First-principles data

Pnnm In4Se3(100)/I-42d AgAlS2(110) interface
functional: r²SCAN+rVV10 with HSE06 band edges
valence band offset of In4Se3 with respect to AgAlS2: 1.38 eV
conduction band offset of In4Se3 with respect to AgAlS2: -1.19 eV

Pna21 BiInO3(110) on I-43m Li3NbO4(100)
functional: r²SCAN+rVV10
work of separation (WoS): 0.56 J m⁻²
shortest interfacial contact distance: 1.93 Å
interface dipole Δ: -0.10 eV